Task: estimate the DFT-PBEsol result for the Ru(Co)⁰ defect (next to 8 Al, 3 Co and 3 Ni) in RuCo2Ni3Al6 [Pmm2, #25] (24-atom cell).
Answer: average outward displacement of the defect's nearest neighbors 0.023 angstrom and maximum host-atom displacement 0.043 angstrom

Q: What does DFT-r2SCAN give for a neutral Lu vacancy (3-fold site) in Lu5Rh3 [P63/mcm] (32-atom cell)?
A: The average outward displacement of the defect's nearest neighbors is 0.216 angstrom and the maximum host-atom displacement is 0.367 angstrom.

Q: What does DFT-PBEsol give for the V(Ni)⁰ defect in Ti2Pt2NiCuZn2 [P-4m2, #115] (32-atom cell)?
A: The average outward displacement of the defect's nearest neighbors is -0.039 angstrom and the maximum host-atom displacement is 0.068 angstrom.

Task: estimate the DFT-r2SCAN result for the Pd(Fe)⁰ defect (next to 3 Fe, 8 Ni and 1 Pd) in Fe4PdNi7 [P-1, #2] (24-atom cell).
Answer: average outward displacement of the defect's nearest neighbors 0.037 angstrom and maximum host-atom displacement 0.085 angstrom

Task: estimate the DFT-r2SCAN result for the V(As)⁰ defect in Y4AsSe3 [Pm-3m, #221] (32-atom cell).
Answer: average outward displacement of the defect's nearest neighbors 0.053 angstrom and maximum host-atom displacement 0.053 angstrom

Task: estimate the DFT-r2SCAN result for a neutral Cu vacancy in NiCu [R-3m] (36-atom cell).
Answer: average outward displacement of the defect's nearest neighbors -0.027 angstrom and maximum host-atom displacement 0.034 angstrom

Q: What does DFT-r2SCAN give for a neutral In-on-P antisite (next to 2 Al and 2 In) in In2Al2N3P [Pm] (32-atom cell)?
A: The average outward displacement of the defect's nearest neighbors is 0.192 angstrom and the maximum host-atom displacement is 0.250 angstrom.

Task: estimate the DFT-r2SCAN result for the V(O)⁰ defect in TiSiO4 [F-43m, #216] (24-atom cell).
Answer: average outward displacement of the defect's nearest neighbors -0.224 angstrom and maximum host-atom displacement 0.295 angstrom